First-principles data

SevenNet-l3i5 (machine-learned potential) run on Ti-Cu-Al compound TiCu2Al (P2/m) finished: bulk modulus = 106 GPa
SevenNet-0 (machine-learned potential) run on Sr2CaRuS6 (I4/m) finished: bulk modulus = 61 GPa
PET-MAD-S 1.6+D3(BJ) (machine-learned potential) run on ordered Cs0.5Rb0.5Cl (P4/mmm) finished: bulk modulus = 19 GPa
PET-MAD-S 1.6 (machine-learned potential) run on hafnium zirconium carbide (HfZr5C) (Cm) finished: bulk modulus = 90 GPa